SevenNet-l3i5 (machine-learned potential) gives Ba2BiTaO6 (space group C2/m) an E_f of -2.5 eV atom⁻¹.